First-principles data

Task: estimate the r2SCAN+rVV10 result for an inhibitor layer of pyrrole (bound by pyrrole → C4H4N* + ½ H2) on bare Mo(110) (1.54 nm² cell, 0.7 molecules per nm²).
Answer: ⟨d(C–Mo)⟩ for bonds to the surface 2.36 angstrom, ⟨d(N–Mo)⟩ for bonds to the surface 2.20 angstrom, mean Bader charge of the largest adsorbed fragment of a molecule -0.80 e and change in the cell's dipole moment from the uninhibited surface (positive if its positive end points outward) 0.51 e Å